## Au2Pd8Te (110) surface (space group C2/m), slab thickness = 11.6 Å
PBEsol results
γ_surf: 1.65 J/m^2

## Pd5Sn (space group Cmme), (110) surface, 4.5 Å film
PBEsol results
γ_surf: 1.50 J/m^2

## IrTiGe (11-20) surface (space group P-6m2), slab thickness = 4.2 Å
optB88-vdW results
remark: doubtful: it includes the strain energy of another functional's geometry
γ_surf: 1.90 J/m^2

## RhPt2Sn4 (space group R-3m), (10-11) surface, 3.6 Å film
HSE06 results
remark: doubtful: it includes the strain energy of another functional's geometry
γ_surf: 0.87 J/m^2